First-principles data

Within r2SCAN, ThPt2Ge2 (space group P4/nmm, #129) is found to have a density ρ of 13.38 g/cm^3, a formation energy ΔEcp relative to the most competing phases of -59 meV/atom, an E_coh of 6.00 eV per atom and a N(EF) of 0.34 per eV per atom. LaScIr2 (space group Fm-3m) was studied in r2SCAN, where its density ρ equals 11.83 g/cm^3, its E_coh equals 6.22 eV per atom and its N(EF) equals 0.43 per eV per atom. PbThSe (space group P4/nmm, #129) was studied in r2SCAN, where its density ρ equals 10.36 g/cm^3, its formation energy ΔEcp relative to the most competing phases equals -27 meV/atom, its E_coh equals 5.03 eV per atom and its N(EF) equals 0.30 per eV per atom. Ca2MgPd3 (space group R-3m, #166) was studied in r2SCAN, where its density ρ equals 5.97 g/cm^3, its formation energy ΔEcp relative to the most competing phases equals 0 meV/atom, its E_coh equals 3.72 eV per atom and its N(EF) equals 0.32 per eV per atom. Within r2SCAN, RbBi2O2F3 (space group Cmcm, #63) is found to have a density ρ of 7.25 g/cm^3 and an E_coh of 3.87 eV per atom. Within r2SCAN+rVV10, Ba2VN3 (space group Cc) is found to have a density ρ of 5.63 g/cm^3 and an E_coh of 5.17 eV per atom. Within r2SCAN, SrAu2Si2 (space group I4/mmm, #139) is found to have a density ρ of 9.00 g/cm^3, a formation energy ΔEcp relative to the most competing phases of 7 meV/atom, an E_coh of 4.12 eV per atom and a N(EF) of 0.30 per eV per atom. Experiment gives BaRe2O8 (phase not stated) a density of 5.91 g/cm³. BaRe2O8 (space group I4/m) was studied in r2SCAN, where its density ρ equals 4.14 g/cm^3, its formation energy ΔEcp relative to the most competing phases equals 13 meV/atom and its E_coh equals 5.81 eV per atom. Nb2Te (space group P4/nmm) was studied in r2SCAN+rVV10, where its density ρ equals 8.03 g/cm^3, its formation energy ΔEcp relative to the most competing phases equals 3 meV/atom, its E_coh equals 5.70 eV per atom and its N(EF) equals 0.74 per eV per atom. Within r2SCAN+rVV10, SrPr4Pt5 (space group Cmcm, #63) is found to have a density ρ of 11.02 g/cm^3, a formation energy ΔEcp relative to the most competing phases of 12 meV/atom and a N(EF) of 0.57 per eV per atom. Within r2SCAN, LiPtH2 (space group P4/mmm, #123) is found to have a density ρ of 9.65 g/cm^3, a formation energy ΔEcp relative to the most competing phases of 22 meV/atom, an E_coh of 3.41 eV per atom and a N(EF) of 0.13 per eV per atom. Within r2SCAN+rVV10, Na2Ti2OTe2 (space group I4/mmm, #139) is found to have a density ρ of 4.80 g/cm^3, a formation energy ΔEcp relative to the most competing phases of 102 meV/atom, an E_coh of 4.28 eV per atom and a N(EF) of 0.20 per eV per atom. Ni3In2Ge (space group P-6m2, #187) was studied in r2SCAN, where its density ρ equals 8.33 g/cm^3, its formation energy ΔEcp relative to the most competing phases equals 7 meV/atom, its E_coh equals 4.01 eV per atom and its N(EF) equals 0.57 per eV per atom. Within r2SCAN+rVV10, NaSc4Se5 (space group R-3m) is found to have a density ρ of 4.71 g/cm^3, a formation energy ΔEcp relative to the most competing phases of 15 meV/atom, an E_coh of 4.99 eV per atom and a N(EF) of 0.44 per eV per atom. AgGaI4 (space group I-4, #82) was studied in r2SCAN+rVV10, where its density ρ equals 4.95 g/cm^3, its formation energy ΔEcp relative to the most competing phases equals -27 meV/atom and its E_coh equals 2.48 eV per atom. MoSi2O7 (space group C2, #5) was studied in r2SCAN, where its density ρ equals 2.81 g/cm^3, its formation energy ΔEcp relative to the most competing phases equals 61 meV/atom and its E_coh equals 6.06 eV per atom.